{"compound": "SnRb4Si2Te6", "space_group": "C2", "method": "at 0 K, r2SCAN", "maximum clamped Pockels coefficient r^S [pm/V]": 7.83, "clamped n³r along the optimal direction [pm/V]": 129.0, "max. n³r^S/ε (ε parallel to the field) [pm/V]": 7.58}
{"compound": "(112) CuZrGe surface", "space_group": "Pnma", "method": "r2SCAN meta-GGA", "specific surface energy [J m⁻²]": 1.7}
{"compound": "BeSrO2", "space_group": "R-3c", "method": "r2SCAN meta-GGA", "crystal density [g/cc]": 4.09, "energy above the lowest-energy combination of other phases [meV per atom]": 10, "crystal binding energy relative to isolated atoms [eV atom⁻¹]": 5.79}
{"compound": "BiPbNa", "space_group": "Cmmm", "method": "r2SCAN+rVV10", "crystal density [g/cc]": 8.44, "crystal binding energy relative to isolated atoms [eV atom⁻¹]": 2.50, "DOS at the Fermi level [per eV per atom]": 0.377}